Computed values

compound & space group & method & bulk modulus K [GPa] \\
\hline
Nb7P4 & C2/m & r²SCAN & 211 \\
Ca8Y7Bi8AlSe32 & Cm & r²SCAN & 38 \\
Ni7PdSi8 & P-1 & r²SCAN & 178 \\
PbCuO2 & Imma & r²SCAN & 96 \\
BeGa2SiN4 & I-4 & r²SCAN & 216 \\
Sr16Ni15CoO48 & Cm & r2SCAN+U & 96 \\
K2Cu2ZrTe4 & Fmm2 & r2SCAN+rVV10 & 31 \\
Sc4V23FeGe24 & C2 & r²SCAN & 140 \\
Rb2MgI4 & I4/mmm & r2SCAN+rVV10 & 16 \\
PdCuZn3 & Pnma & r²SCAN & 136 \\
AgHg2GaS4 & Pmn21 & r2SCAN+rVV10 & 64 \\
Y6UO12 & R-3 & r2SCAN+rVV10 & 151 \\
Ba4Dy2Cu6NiO15 & Cmmm & r²SCAN & 121 \\
Mg2SnS4 & Pnma & r2SCAN+rVV10 & 57 \\
Y2GaAs & Cmcm & r²SCAN & 75 \\
Ba2FeGe2O7 & P-421m & r²SCAN & 81 \\
Al2IrO6 & P42/mnm & r²SCAN & 244 \\
Rb3K3Zn4Sn3Se13 & R3m & r2SCAN+rVV10 & 12 \\
Sr6In2N & Fm-3m & r²SCAN & 26 \\
Ni7Pd & Fm-3m & r²SCAN & 194 \\
NiZnGa & P42/mmc & r²SCAN & 119 \\
CaZrMn4Si4 & P4/mmm & r²SCAN & 128 \\
NaLi2LaBi2 & P-3m1 & r2SCAN+rVV10 & 38 \\
MoSi & P213 & r²SCAN & 224 \\